Simulation summary

Ba2Au2Bi in Immm by r2SCAN+rVV10 -> plasma energy 3.81 eV, root mean square (RMS) electron velocity on the Fermi surface 7.04 ×10⁵ m/s, resistivity–mean free path product (ρλ) 26.0 ×10⁻¹⁶ Ω m², ω<sub>p</sub>,min 2.00 eV, largest principal value of ω<sub>p</sub> 4.88 eV, resistivity–mean free path product along the best axis 17.9 ×10⁻¹⁶ Ω m²
Rh<sub>2</sub>MnSi in P4/mmm by r²SCAN -> plasma energy 3.33 eV, root mean square (RMS) electron velocity on the Fermi surface 5.48 ×10⁵ m/s, resistivity–mean free path product (ρλ) 25.9 ×10⁻¹⁶ Ω m², ω<sub>p</sub>,min 3.24 eV, largest principal value of ω<sub>p</sub> 3.49 eV, resistivity–mean free path product along the best axis 20.7 ×10⁻¹⁶ Ω m²
ZrCo3 in R-3m by r²SCAN -> plasma energy 2.54 eV, root mean square (RMS) electron velocity on the Fermi surface 1.74 ×10⁵ m/s, resistivity–mean free path product (ρλ) 16.7 ×10⁻¹⁶ Ω m², ω<sub>p</sub>,min 2.51 eV, largest principal value of ω<sub>p</sub> 2.61 eV, resistivity–mean free path product along the best axis 16.3 ×10⁻¹⁶ Ω m²
RuSbTe in Pmn2<sub>1</sub> by r²SCAN -> plasma energy 2.82 eV, root mean square (RMS) electron velocity on the Fermi surface 3.83 ×10⁵ m/s, resistivity–mean free path product (ρλ) 24.2 ×10⁻¹⁶ Ω m², ω<sub>p</sub>,min 2.33 eV, largest principal value of ω<sub>p</sub> 3.14 eV, resistivity–mean free path product along the best axis 18.2 ×10⁻¹⁶ Ω m²
YMnRh<sub>2</sub> in Fm-3m by r²SCAN -> plasma energy 4.56 eV, root mean square (RMS) electron velocity on the Fermi surface 5.43 ×10⁵ m/s, resistivity–mean free path product (ρλ) 13.7 ×10⁻¹⁶ Ω m², current spin polarisation P -35 %
Cu<sub>5</sub>Au<sub>6</sub>Al in P2/m by r²SCAN -> plasma energy 7.39 eV, root mean square (RMS) electron velocity on the Fermi surface 10.5 ×10⁵ m/s, resistivity–mean free path product (ρλ) 9.79 ×10⁻¹⁶ Ω m², ω<sub>p</sub>,min 7.32 eV, largest principal value of ω<sub>p</sub> 7.46 eV, resistivity–mean free path product along the best axis 9.59 ×10⁻¹⁶ Ω m²
LaNiPdAl5 in Imm2 by r²SCAN -> plasma energy 4.87 eV, root mean square (RMS) electron velocity on the Fermi surface 7.32 ×10⁵ m/s, resistivity–mean free path product (ρλ) 16.0 ×10⁻¹⁶ Ω m², ω<sub>p</sub>,min 4.36 eV, largest principal value of ω<sub>p</sub> 5.24 eV, resistivity–mean free path product along the best axis 13.5 ×10⁻¹⁶ Ω m²
SrLa<sub>3</sub>O<sub>4</sub>Se<sub>3</sub> in Amm2 by r²SCAN -> plasma energy 2.97 eV, root mean square (RMS) electron velocity on the Fermi surface 6.75 ×10⁵ m/s, resistivity–mean free path product (ρλ) 43.9 ×10⁻¹⁶ Ω m², ω<sub>p</sub>,min 0.17 eV, largest principal value of ω<sub>p</sub> 5.05 eV, resistivity–mean free path product along the best axis 16.6 ×10⁻¹⁶ Ω m²
LaV<sub>2</sub>Ir<sub>2</sub> in I4/mmm by r²SCAN -> plasma energy 3.35 eV, root mean square (RMS) electron velocity on the Fermi surface 3.69 ×10⁵ m/s, resistivity–mean free path product (ρλ) 16.9 ×10⁻¹⁶ Ω m², ω<sub>p</sub>,min 2.00 eV, largest principal value of ω<sub>p</sub> 3.85 eV, resistivity–mean free path product along the best axis 13.0 ×10⁻¹⁶ Ω m²
Mg<sub>2</sub>Ni<sub>3</sub>Sn in P6<sub>3</sub>/mmc by r²SCAN -> plasma energy 3.43 eV, root mean square (RMS) electron velocity on the Fermi surface 3.88 ×10⁵ m/s, resistivity–mean free path product (ρλ) 18.2 ×10⁻¹⁶ Ω m², ω<sub>p</sub>,min 3.07 eV, largest principal value of ω<sub>p</sub> 4.05 eV, resistivity–mean free path product along the best axis 13.5 ×10⁻¹⁶ Ω m²
SrMgZn<sub>2</sub>Al<sub>2</sub> in P-3m1 by r²SCAN -> plasma energy 4.90 eV, root mean square (RMS) electron velocity on the Fermi surface 7.37 ×10⁵ m/s, resistivity–mean free path product (ρλ) 15.8 ×10⁻¹⁶ Ω m², ω<sub>p</sub>,min 4.39 eV, largest principal value of ω<sub>p</sub> 5.14 eV, resistivity–mean free path product along the best axis 14.5 ×10⁻¹⁶ Ω m²
La4SiBr6 in Pbam by r2SCAN+rVV10 -> plasma energy 1.60 eV, root mean square (RMS) electron velocity on the Fermi surface 3.18 ×10⁵ m/s, resistivity–mean free path product (ρλ) 63.6 ×10⁻¹⁶ Ω m², ω<sub>p</sub>,min 0.27 eV, largest principal value of ω<sub>p</sub> 2.74 eV, resistivity–mean free path product along the best axis 21.8 ×10⁻¹⁶ Ω m²
Ti<sub>2</sub>Co<sub>4</sub>Ga<sub>3</sub> in P-3m1 by r²SCAN -> plasma energy 2.41 eV, root mean square (RMS) electron velocity on the Fermi surface 2.86 ×10⁵ m/s, resistivity–mean free path product (ρλ) 28.2 ×10⁻¹⁶ Ω m², ω<sub>p</sub>,min 2.25 eV, largest principal value of ω<sub>p</sub> 2.48 eV, resistivity–mean free path product along the best axis 27.6 ×10⁻¹⁶ Ω m²
Y<sub>2</sub>Ni<sub>3</sub>RuGe<sub>4</sub> in P-4m2 by r²SCAN -> plasma energy 3.85 eV, root mean square (RMS) electron velocity on the Fermi surface 5.14 ×10⁵ m/s, resistivity–mean free path product (ρλ) 17.7 ×10⁻¹⁶ Ω m², ω<sub>p</sub>,min 1.97 eV, largest principal value of ω<sub>p</sub> 4.50 eV, resistivity–mean free path product along the best axis 13.0 ×10⁻¹⁶ Ω m²
YbCo2Al8 in Pbam by r²SCAN -> plasma energy 2.47 eV, root mean square (RMS) electron velocity on the Fermi surface 3.98 ×10⁵ m/s, resistivity–mean free path product (ρλ) 34.9 ×10⁻¹⁶ Ω m², ω<sub>p</sub>,min 1.15 eV, largest principal value of ω<sub>p</sub> 3.84 eV, resistivity–mean free path product along the best axis 15.9 ×10⁻¹⁶ Ω m²
Zr<sub>3</sub>PN in Cmcm by r²SCAN -> plasma energy 3.10 eV, root mean square (RMS) electron velocity on the Fermi surface 4.23 ×10⁵ m/s, resistivity–mean free path product (ρλ) 24.3 ×10⁻¹⁶ Ω m², ω<sub>p</sub>,min 2.13 eV, largest principal value of ω<sub>p</sub> 3.54 eV, resistivity–mean free path product along the best axis 17.5 ×10⁻¹⁶ Ω m²
Mg<sub>6</sub>AuIn in P4/mmm by r²SCAN -> plasma energy 7.06 eV, root mean square (RMS) electron velocity on the Fermi surface 10.7 ×10⁵ m/s, resistivity–mean free path product (ρλ) 11.2 ×10⁻¹⁶ Ω m², ω<sub>p</sub>,min 7.05 eV, largest principal value of ω<sub>p</sub> 7.07 eV, resistivity–mean free path product along the best axis 11.1 ×10⁻¹⁶ Ω m²
Au<sub>2</sub>In<sub>2</sub>Bi in Cmc2<sub>1</sub> by r²SCAN -> plasma energy 4.91 eV, root mean square (RMS) electron velocity on the Fermi surface 8.10 ×10⁵ m/s, resistivity–mean free path product (ρλ) 17.6 ×10⁻¹⁶ Ω m², ω<sub>p</sub>,min 4.25 eV, largest principal value of ω<sub>p</sub> 5.87 eV, resistivity–mean free path product along the best axis 13.6 ×10⁻¹⁶ Ω m²
Sc3In2Al in P4/mmm by r²SCAN -> plasma energy 3.40 eV, root mean square (RMS) electron velocity on the Fermi surface 4.12 ×10⁵ m/s, resistivity–mean free path product (ρλ) 19.2 ×10⁻¹⁶ Ω m², ω<sub>p</sub>,min 2.70 eV, largest principal value of ω<sub>p</sub> 3.71 eV, resistivity–mean free path product along the best axis 16.3 ×10⁻¹⁶ Ω m²
Cs<sub>2</sub>TlF<sub>6</sub> in Fm-3m by r²SCAN -> plasma energy 0.62 eV, root mean square (RMS) electron velocity on the Fermi surface 0.57 ×10⁵ m/s, resistivity–mean free path product (ρλ) 78.0 ×10⁻¹⁶ Ω m², current spin polarisation P -100 %
Fe<sub>3</sub>IrPt<sub>6</sub> in P2<sub>1</sub>/m by r²SCAN -> plasma energy 2.84 eV, root mean square (RMS) electron velocity on the Fermi surface 2.47 ×10⁵ m/s, resistivity–mean free path product (ρλ) 19.5 ×10⁻¹⁶ Ω m², ω<sub>p</sub>,min 2.37 eV, largest principal value of ω<sub>p</sub> 3.08 eV, resistivity–mean free path product along the best axis 15.3 ×10⁻¹⁶ Ω m²
Sr<sub>6</sub>RhPd in C2/m by r2SCAN+rVV10 -> plasma energy 2.41 eV, root mean square (RMS) electron velocity on the Fermi surface 4.06 ×10⁵ m/s, resistivity–mean free path product (ρλ) 36.8 ×10⁻¹⁶ Ω m², ω<sub>p</sub>,min 2.13 eV, largest principal value of ω<sub>p</sub> 2.77 eV, resistivity–mean free path product along the best axis 27.1 ×10⁻¹⁶ Ω m²
PtCuSb in Cmce by r²SCAN -> plasma energy 4.62 eV, root mean square (RMS) electron velocity on the Fermi surface 6.34 ×10⁵ m/s, resistivity–mean free path product (ρλ) 15.6 ×10⁻¹⁶ Ω m², ω<sub>p</sub>,min 3.19 eV, largest principal value of ω<sub>p</sub> 5.25 eV, resistivity–mean free path product along the best axis 12.0 ×10⁻¹⁶ Ω m²
Ca<sub>2</sub>Au<sub>9</sub>Zn<sub>3</sub> in C222 by r²SCAN -> plasma energy 5.17 eV, root mean square (RMS) electron velocity on the Fermi surface 8.76 ×10⁵ m/s, resistivity–mean free path product (ρλ) 17.1 ×10⁻¹⁶ Ω m², ω<sub>p</sub>,min 5.06 eV, largest principal value of ω<sub>p</sub> 5.31 eV, resistivity–mean free path product along the best axis 16.1 ×10⁻¹⁶ Ω m²
HfMnAs<sub>2</sub> in P-6m2 by r²SCAN -> plasma energy 2.51 eV, root mean square (RMS) electron velocity on the Fermi surface 3.25 ×10⁵ m/s, resistivity–mean free path product (ρλ) 27.4 ×10⁻¹⁶ Ω m², ω<sub>p</sub>,min 1.70 eV, largest principal value of ω<sub>p</sub> 2.84 eV, resistivity–mean free path product along the best axis 21.7 ×10⁻¹⁶ Ω m²
Sr<sub>2</sub>IrB<sub>10</sub> in Pbam by r²SCAN -> plasma energy 2.72 eV, root mean square (RMS) electron velocity on the Fermi surface 3.93 ×10⁵ m/s, resistivity–mean free path product (ρλ) 29.0 ×10⁻¹⁶ Ω m², ω<sub>p</sub>,min 2.18 eV, largest principal value of ω<sub>p</sub> 3.51 eV, resistivity–mean free path product along the best axis 18.2 ×10⁻¹⁶ Ω m²
HfNiIrIn in F-43m by r²SCAN -> plasma energy 1.75 eV, root mean square (RMS) electron velocity on the Fermi surface 2.39 ×10⁵ m/s, resistivity–mean free path product (ρλ) 46.4 ×10⁻¹⁶ Ω m²
Zr<sub>3</sub>GaC<sub>2</sub> in P6<sub>3</sub>/mmc by r²SCAN -> plasma energy 3.63 eV, root mean square (RMS) electron velocity on the Fermi surface 5.85 ×10⁵ m/s, resistivity–mean free path product (ρλ) 22.1 ×10⁻¹⁶ Ω m², ω<sub>p</sub>,min 1.63 eV, largest principal value of ω<sub>p</sub> 4.30 eV, resistivity–mean free path product along the best axis 16.0 ×10⁻¹⁶ Ω m²
Au<sub>14</sub>ZnIn in P4/mmm by r²SCAN -> plasma energy 7.41 eV, root mean square (RMS) electron velocity on the Fermi surface 11.4 ×10⁵ m/s, resistivity–mean free path product (ρλ) 10.5 ×10⁻¹⁶ Ω m², ω<sub>p</sub>,min 7.28 eV, largest principal value of ω<sub>p</sub> 7.48 eV, resistivity–mean free path product along the best axis 10.2 ×10⁻¹⁶ Ω m²
Ag<sub>4</sub>NiF<sub>7</sub> in P-1 by r2SCAN+U -> plasma energy 1.40 eV, root mean square (RMS) electron velocity on the Fermi surface 1.51 ×10⁵ m/s, resistivity–mean free path product (ρλ) 39.7 ×10⁻¹⁶ Ω m², ω<sub>p</sub>,min 0.28 eV, largest principal value of ω<sub>p</sub> 2.34 eV, resistivity–mean free path product along the best axis 14.3 ×10⁻¹⁶ Ω m²
HoIr<sub>2</sub>Si<sub>2</sub> in I4/mmm by r²SCAN -> plasma energy 4.52 eV, root mean square (RMS) electron velocity on the Fermi surface 5.84 ×10⁵ m/s, resistivity–mean free path product (ρλ) 16.5 ×10⁻¹⁶ Ω m², ω<sub>p</sub>,min 3.92 eV, largest principal value of ω<sub>p</sub> 5.53 eV, resistivity–mean free path product along the best axis 11.9 ×10⁻¹⁶ Ω m²
La<sub>2</sub>Y<sub>3</sub>Au<sub>2</sub> in C2/m by r²SCAN -> plasma energy 2.13 eV, root mean square (RMS) electron velocity on the Fermi surface 2.36 ×10⁵ m/s, resistivity–mean free path product (ρλ) 27.2 ×10⁻¹⁶ Ω m², ω<sub>p</sub>,min 1.69 eV, largest principal value of ω<sub>p</sub> 2.55 eV, resistivity–mean free path product along the best axis 19.9 ×10⁻¹⁶ Ω m²